{"compound": "Mo₄La₃O₁₆F", "space_group": "P1̄, #2", "system": "Nb substituting for Mo, site 2i at 0.31 0.09 0.01, in the growth that favours it most", "method": "r2SCAN with HSE06 band edges", "remark": "further charges may be stable", "formation energy with Fermi level at valence band top (charge 0) [eV]": 2.40, "formation energy with Fermi level at valence band top (charge -1) [eV]": 3.66}